Computed values

We ran r²SCAN on Sc15VRu8OsPt7 in Cm and found that its net moment is 0.00 μB per atom.

We ran HSE on Ba3SbBO3 in P63/mmc and found that its net moment is 0.00 μB per atom.